Computed values

* Ca2Au3 in P4/mbm: r2SCAN Fermi-level DOS including spin-orbit effects 0.35 per eV per atom
* ZrAs8O18 in C2/c: r2SCAN avg. Bader charge (Zr) 2.80 e, avg. Bader charge (As) 2.38 e, avg. Bader charge (O) -1.22 e
* BaZn(CO₃)F₂ in P6₃/m: r2SCAN avg. Bader charge (Ba) 1.73 e, avg. Bader charge (Zn) 1.42 e, avg. Bader charge (C) 2.38 e, avg. Bader charge (O) -1.30 e, avg. Bader charge (F) -0.82 e
* Rh₅ZnB₂ in Immm: r2SCAN shear modulus 82.5 GPa, tensile modulus 221 GPa, Poisson coefficient 0.34, density ρ 10.3 g/cm3, K 229 GPa, universal elastic anisotropy (A_U) 0.63